Calculated properties

With TM, we obtain for the (100) facet of Ag2Zn3Ga2 (C2/m, no. 12) (d_slab = 17.3 Å) an electronic DOS in a window of about ±0.2 eV centered on the Fermi energy of 0.319 states/eV per atom.